Simulation summary

CuAu-I ordered InGaAs2 (space group P-4m2), Si on Ga's site next to Zn on Ga's site, In and Ga in alternate (001) planes (the real alloy is mostly random), charge 0, atom: Si with 4 As at 2.37 to 2.41 Å, part of the defect by PBEsol ΔSCF on r2SCAN geometries (remark: such values missed their lab check; one k-point can split like atoms by about 0.3 eV; the frozen core may make Si's shifts 10 to 20% too large) => Si 2p XPS chemical shift vs. Si on the Ga site (q = +1) -0.25 eV
Hf0.5Zr0.5O2/SiO2/(001) Si heterostructure, Si atom (bonded to 1 H at 1.72 Å and 4 Si at 2.33 to 2.52 Å; bonded to the added H; 7.4 Å into the Si from the Si/SiO2 interface at the channel's upper face) at interstitial H (charge -1; 7.4 Å into the Si from the Si/SiO2 interface at the channel's lower face) in a stack by PBEsol ΔSCF on HSE06 geometries (remark: atoms' shifts narrowly missed their lab check; one small model of the interface; the frozen core made Si's shifts 12% too large in test molecules) => BE(Si 2p) − mean BE(Si 2p inside defect-free Si) -0.38 eV, initial-state contribution to the Si 2p core-level shift relative to the mean line position inside the defect-free Si -0.39 eV, final-state relaxation part of the Si 2p chemical shift vs. the average line inside defect-free silicon 0.01 eV
Ge (germanium), substitutional silicon atom paired with a substitutional bismuth atom, at the measured lattice, charge +1, atom: Si with 3 Ge at 2.39 Å and 1 Bi at 2.64 Å, part of the defect by r2SCAN ΔSCF (remark: such values missed their lab check; one k-point can split like atoms by about 0.3 eV; the frozen core may make Si's shifts 10 to 20% too large) => Si 2p XPS chemical shift vs. Si on the Ge site (q = 0) 0.34 eV, initial-state contribution to the Si 2p core-level shift relative to substitutional Si on the Ge site in charge state 0 0.39 eV, Si 2p XPS shift due to final-state effects (referenced to silicon substituting for germanium in the 0 charge state) -0.05 eV
SiO2 on Si0.75Ge0.25(001) biaxially strained to the Si lattice constant, Si atom (bonded to 3 O at 1.63 to 1.65 Å and 1 Si at 2.47 Å; 1.4 Å from the defect's centre; 5.9 Å into the amorphous SiO2 from the other interface) at an O vacancy (charge 0; 5.6 Å into the amorphous SiO2 from the interface) in a stack by HSE06 ΔSCF (remark: atoms' shifts narrowly missed their lab check; one small model of the interface; the alloy is an ordered stand-in; the frozen core made Si's shifts 12% too large in test molecules; includes this model's interface dipole) => EB(Si 2p) − ⟨EB⟩(Si 2p inside defect-free Si0.75Ge0.25) 3.58 eV
Al0.25Ga0.75N capped with Si3N4 on its polar surfaces, Si atom (bonded to 3 N at 1.76 to 1.86 Å and 1 Si at 2.48 Å; 1.8 Å from the defect's centre; 4.7 Å into the amorphous Si3N4 from the interface at the metal face (0001) of Al0.25Ga0.75N) at an N vacancy (charge -1; 5.3 Å into the amorphous Si3N4 from the interface at the N face (000-1) of Al0.25Ga0.75N) in a stack by r2SCAN ΔSCF on HSE06 geometries (remark: atoms' shifts narrowly missed their lab check; one small model of the interface; the frozen core made Si's shifts 12% too large in test molecules) => Si 2p XPS peak shift toward higher binding energy from the average position inside the amorphous Si3N4 before the defect is introduced -1.89 eV
4H-SiC (space group P63mc), Au on Si's site, 4H polytype, charge -3, on the Si site with 4 C at 1.89 to 1.90 Å, atom: Si with 4 C at 1.79 to 1.91 Å, 3.1 Å from the defect by PBEsol ΔSCF on r2SCAN geometries (remark: such values missed their lab check; the frozen core may make Si's shifts 10 to 20% too large) => Si 2p binding energy shift with respect to the corresponding site in the pristine bulk -1.41 eV, Si 2p XPS chemical shift vs. the mean of all silicon sites in the defect-free crystal -1.39 eV
SiO2 on Si(110), Si atom (bonded to 2 O at 1.61 to 1.62 Å, 1 S at 2.11 Å and 1 Si at 2.33 Å; bonded to the added S; 1.3 Å into the amorphous SiO2 from the interface) at a Si dangling bond (backed by two O and one Si) with added SH (charge 0; 2.1 Å into the amorphous SiO2 from the interface) in a stack by r2SCAN ΔSCF on HSE06 geometries (remark: atoms' shifts narrowly missed their lab check; one small model of the interface; the frozen core made Si's shifts 12% too large in test molecules; includes this model's interface dipole) => BE(Si 2p) − mean BE(Si 2p inside defect-free Si) 2.31 eV
HfO2/SiO2 on Si0.75Ge0.25(001) strained to Si, Si atom (bonded to 1 H at 1.48 Å, 2 Si at 2.33 Å and 1 Ge at 2.38 Å; bonded to the added H; 1.6 Å into the Si0.75Ge0.25 from the Si0.75Ge0.25/SiO2 interface at the channel's upper face) at a Si vacancy with added 3 H (charge +1; 2.9 Å into the Si0.75Ge0.25 from the Si0.75Ge0.25/SiO2 interface at the channel's upper face) in a stack by HSE06 ΔSCF (remark: atoms' shifts narrowly missed their lab check; one small model of the interface; the alloy is an ordered stand-in; the frozen core made Si's shifts 12% too large in test molecules) => EB(Si 2p) − ⟨EB⟩(Si 2p inside defect-free Si0.75Ge0.25) 0.07 eV
hexagonal La2O3 (space group P-3m1), F on O's site next to Si on La's site, charge 0, on the O site with 4 La at 2.37 to 2.45 Å, atom: Si with 3 O at 1.72 to 1.82 Å, part of the defect by HSE06 ΔSCF on r2SCAN geometries (remark: such values missed their lab check; the frozen core may make Si's shifts 10 to 20% too large) => Si 2p XPS chemical shift vs. Si on the La site (q = +1) -1.56 eV
HfO2/SiO2/(001) Si heterostructure, Si atom (bonded to 4 O at 1.61 to 1.62 Å; 2.6 Å from the defect's centre; 2.7 Å into the amorphous SiO2 from the Si/SiO2 interface at the channel's lower face) at an O vacancy (charge 0; 2.5 Å into the amorphous SiO2 from the Si/SiO2 interface at the channel's lower face) in a stack by r2SCAN ΔSCF on HSE06 geometries (remark: atoms' shifts narrowly missed their lab check; one small model of the interface; atoms move off their sites; the frozen core made Si's shifts 12% too large in test molecules) => Si 2p binding energy shift with respect to the same atom without the defect -0.38 eV
SiO2 on Si0.5Ge0.5(001) biaxially strained to the Si lattice constant, Si atom (bonded to 3 O at 1.63 to 1.66 Å and 1 Si at 2.56 Å; 1.4 Å from the defect's centre; 3.2 Å into the amorphous SiO2 from the interface) at an O vacancy (charge 0; 2.2 Å into the amorphous SiO2 from the interface) in a stack by r2SCAN ΔSCF on HSE06 geometries (remark: atoms' shifts narrowly missed their lab check; one small model of the interface; the alloy is an ordered stand-in; the frozen core made Si's shifts 12% too large in test molecules) => Si 2p binding energy shift with respect to the same atom without the defect -0.85 eV
InP (indium phosphide), substitutional silicon on the indium site paired with substitutional oxygen on the phosphorus site, charge +2, atom: Si with 1 O at 1.63 Å and 3 P at 2.30 to 2.35 Å, part of the defect by HSE06 ΔSCF on r2SCAN geometries (remark: such values missed their lab check; one k-point can split like atoms by about 0.3 eV; the frozen core may make Si's shifts 10 to 20% too large) => Si 2p XPS chemical shift vs. Si on the In site (q = +1) 0.30 eV